At the r2SCAN and PBEsol+U level, Y6MnSi2S14 (No. 143) (remark: signs depend on the cell's orientation) shows a piezoelectric strain coefficient (d11) of 0.0 pC/N, a piezoelectric strain coefficient (d14) of 1.0 pC/N, a piezoelectric strain coefficient (d15) of 5.3 pC/N, a piezoelectric strain coefficient (d22) of 0.1 pC/N, a piezoelectric strain coefficient (d31) of 19.7 pC/N and a piezoelectric strain coefficient (d33) of -48.9 pC/N.